DFT results

tetragonal Al₃P₂As (space group I-4m2) | MACE-MPA-0 (machine-learned potential) | lowest optical phonon frequency at Γ (imaginary shown as negative) 116.1 cm-1
trigonal WHfSi₂C₄ (space group P3m1) | DFT (PBEsol) (remark: doubtful: the cell is unstable against strain in DFT) | C11 326.4 GPa | C12 108.5 GPa | C13 134.3 GPa | C33 405.6 GPa | C44 -18.97 GPa
cubic PtHfSi (space group F-43m) | HSE06 hybrid DFT | theoretical bandgap energy 1.83 eV
monoclinic NbW₂TiC₂ (space group Pm), fixed TiTa₂NbC₂ cell | r2SCAN meta-GGA | ρ(300 K) 25.5 micro-ohm cm
monoclinic AgBO₂ (space group C2/m) | HSE12s | lowest optical phonon frequency at Γ (imaginary shown as negative) 67.05 cm-1
GaAl3P3As (space group P3m1) | r2SCAN meta-GGA | theoretical minimum direct energy gap 1.979 eV
tetragonal CrTa₃ (space group P4/mmm), +1% (100) biaxial strain | HSE06 hybrid DFT | lowest optical phonon frequency at Γ (imaginary shown as negative) 80.08 cm-1
orthorhombic SnCuScS₃ (space group Ama2) | r2SCANh+SOC | theoretical bandgap energy 1.45 eV
MgCdO2 (space group I-42d) | DFT (PBEsol) | E_f -1.85 eV atom⁻¹
cubic Hf₃MgN₄ (space group Pm-3m) | SCAN | DOS near EF (about ±0.2 eV) 0.140 states/eV per atom
SrCaS2O8 (space group P-3m1) | DFT (PBEsol) | isotropic shear modulus μ (Hill approximation) 24.54 GPa | Hill-averaged Young's modulus 65.03 GPa | C11 106.7 GPa | C12 52.35 GPa | C13 39.09 GPa
rhombohedral AuLiH₂ (space group R-3m), uniaxially strained by -3% along [0001] | WC | average volume per atom 10.2 Å³/atom